Computed values

Task: estimate the Meep, on r²SCAN result for AlSe8Zr4 (space group F-43m).
Answer: WGP extinction ratio at 248 nm 44.7 dB and WGP transmission T (λ = 248 nm) 36 %